First-principles data

Pb5HgSe3Te3 [P3m1] | r2SCAN meta-GGA | average volume per atom: 31.0 Å³ per atom
CuCoSnSe4 [Imma] | MACE-MPA-0 (machine-learned potential) | B0: 65 GPa
stannite Cu2ZnGeSe4 | DFT (PBEsol) (remark: doubtful: it includes the strain energy of another functional's geometry) | formation energy: -0.25 eV per atom
Mo4SSe6Te [Cm] | GFN1-xTB (tight binding) (remark: doubtful: it relaxed to a cell whose proportions differ from the given one's by over 8%) | electron effective mass m*: 0.95 m_e